Crystal, Symmetry, Functional, Result
LaZrIr2Zn, I-4m2, r2SCAN meta-GGA, D(E_F) with spin-orbit interaction 0.51 per eV per atom; binding energy per atom relative to free atoms (SOC included) 5.47 eV atom⁻¹
tetragonal Pd6PtCu, "P4/mmm, tetragonal", r2SCAN meta-GGA, D(E_F) with spin-orbit interaction 1.32 per eV per atom
monoclinic Pd4AuSb, "C2/m, monoclinic", r2SCAN meta-GGA, D(E_F) with spin-orbit interaction 0.46 per eV per atom
orthorhombic ordered IrSn0.5Ge0.5, "Pmmn, orthorhombic", r2SCAN meta-GGA, D(E_F) with spin-orbit interaction 0.30 per eV per atom
tetragonal BaPdZnSn2, "I-4m2, tetragonal", r2SCAN meta-GGA, D(E_F) with spin-orbit interaction 0.37 per eV per atom
monoclinic Pd2SnAs, "P21/c, monoclinic", r2SCAN meta-GGA, D(E_F) with spin-orbit interaction 0.40 per eV per atom
Mg2HfZn6, Immm, r2SCAN meta-GGA, D(E_F) with spin-orbit interaction 0.33 per eV per atom; binding energy per atom relative to free atoms (SOC included) 2.13 eV atom⁻¹
orthorhombic HfRuSn, "Pnma, orthorhombic", r2SCAN meta-GGA, D(E_F) with spin-orbit interaction 0.18 per eV per atom
tetragonal Ca5AuIn4, "P4/mmm, tetragonal", r2SCAN meta-GGA, D(E_F) with spin-orbit interaction 0.43 per eV per atom
tetragonal CuAg2Au5, "I4/mmm, tetragonal", r2SCAN meta-GGA, D(E_F) with spin-orbit interaction 0.26 per eV per atom
tetragonal Ta5Mo4Pd, "P4/mmm, tetragonal", r2SCAN meta-GGA, D(E_F) with spin-orbit interaction 0.62 per eV per atom
monoclinic Sc6GeTe2Se3, "C2/m, monoclinic", r2SCAN meta-GGA, D(E_F) with spin-orbit interaction 0.49 per eV per atom
hexagonal RaTl3, "P63/mmc, hexagonal", r2SCAN meta-GGA, D(E_F) with spin-orbit interaction 0.61 per eV per atom
orthorhombic FeSn, "Pmma, orthorhombic", r2SCAN meta-GGA, D(E_F) with spin-orbit interaction 0.49 per eV per atom
monoclinic Ca4PtCu, "C2/c, monoclinic", r2SCAN meta-GGA, D(E_F) with spin-orbit interaction 0.56 per eV per atom; binding energy per atom relative to free atoms (SOC included) 3.27 eV atom⁻¹
rhombohedral In2TaNb2S6, "R32, rhombohedral", r2SCAN+rVV10, D(E_F) with spin-orbit interaction 0.26 per eV per atom
monoclinic KAu3Si2, "C2/m, monoclinic", r2SCAN meta-GGA, D(E_F) with spin-orbit interaction 0.09 per eV per atom
GdPt2, Fd-3m, r2SCAN meta-GGA, D(E_F) with spin-orbit interaction 0.43 per eV per atom
orthorhombic La2PdAuZn4, "Amm2, orthorhombic", r2SCAN meta-GGA, D(E_F) with spin-orbit interaction 0.49 per eV per atom
monoclinic Eu2MgTaO6, "P21/c, monoclinic", r2SCAN meta-GGA, D(E_F) with spin-orbit interaction 1.02 per eV per atom
orthorhombic Ta2Rh5Ga, "Pbam, orthorhombic", r2SCAN meta-GGA, D(E_F) with spin-orbit interaction 0.13 per eV per atom
orthorhombic Sc3Mn2IrGe3, "Amm2, orthorhombic", r2SCAN meta-GGA, D(E_F) with spin-orbit interaction 0.44 per eV per atom
tetragonal Ta2Pt9Zn, "P4/mmm, tetragonal", r2SCAN meta-GGA, D(E_F) with spin-orbit interaction 0.10 per eV per atom; binding energy per atom relative to free atoms (SOC included) 5.88 eV atom⁻¹
orthorhombic Pt3Sn2Bi, "Cmcm, orthorhombic", r2SCAN meta-GGA, D(E_F) with spin-orbit interaction 0.40 per eV per atom